Simulation summary

bare Cu(110) slab, C atom (in C6H5CoO; bonded to O and Co, and to 2 Cu of the surface) of the adsorbed product of the step CoCp(CO)2 → Co(C5H5)(CO)* + CO*, coverage 0.93 per nm² / r2SCAN+rVV10 (remark: the product may have lower forms) / d(C–O) 1.18 Å / d(C–Co) 1.76 Å / shortest C–Cu_surf bond distance 2.08 Å / longest C–Cu bond length to the surface 2.09 Å / z − z(top heavy atom of the adsorbate-free surface) 1.7 Å
HfZrO4 (Pc, No. 7), C-Sr pair (CO–SrHf), polar orthorhombic phase, Hf and Zr in alternate (001) planes, charge -1, at a 3-fold site of O, C1 symmetry / r2SCAN meta-GGA / C–O bond length at the defect 1.466 Å / net spin magnetic moment 1 μB
bixbyite In2O3, C-F pair (CO–FO), charge +1, C1 symmetry / r2SCAN meta-GGA / C–O bond length at the defect 1.577 Å / average F–In bond length over 2 bonds to the defect F 2.202 Å / net spin magnetic moment 0 μB
amorphous SiO2 with 2.1 OSiMe3 and 2.1 OH per nm², C atom (in C3H6O2; bonded to 2 O and C, and to C of the surface) of reacted EtCOOH (turned into C4H9O2 (with CH3 from the slab, on Si)), coverage 0.69 per nm² / r2SCAN+rVV10 (remark: one small patch, and a learned potential made the glass; the surface is metastable, as it has a lower form; other products may be lower) / d(C–O) 1.42 Å / bond distance R(C–C) 1.53 Å / bond distance r(C–C) to the surface 1.52 Å / z − z(top heavy atom of the adsorbate-free surface) -0.1 Å
α-Al2O3, C-Ca pair (CAl–CaAl), charge -3, C1 symmetry / HSE06 at r2SCAN's lattice / minimum C-O bond distance at the defect site 1.400 Å
fluorinated monoclinic HfO2(001) with 7.6 × 10¹⁴ bridging F atoms/cm², C atom (bonded to O and 2 C; one of 2 alike) of intact adsorbed acetylacetone (enol), coverage 0.95 per nm² / r2SCAN+rVV10 (remark: one of several forms of this termination; the surface is metastable, as it has a lower form) / d(C–O) 1.31 Å / d_min(C–C) 1.38 Å / length of the longest carbon–carbon bond 1.48 Å / z − z(top heavy atom of the adsorbate-free surface) 2.5 Å
Ru(0001)-p(2×2)-O (θ = 1/4, hcp sites), C atom (bonded to O and 3 C; one of 4 alike) of intact adsorbed Hf(OtBu)4, coverage 0.57 per nm² / r2SCAN+rVV10 (remark: a bond of the surface opens) / d(C–O) 1.42 Å / bond distance R(C–C) 1.53 Å / z − z(top heavy atom of the adsorbate-free surface) 3.1 Å